hybrid DFT (HSE06) predicts that Nb substituting for Mo (site 2 of 4) in ordered MoS0.25Se0.25Te1.5 [P1, No. 1] (substitution level 1/16) (remark: doubtful: it includes the strain energy of another functional's geometry) has a substitution energy E_sub of -1.13 eV.
DFT-PBEsol predicts that KCaClBr2 [Cmcm, No. 63] has a calculated band gap Eg of 4.55 eV.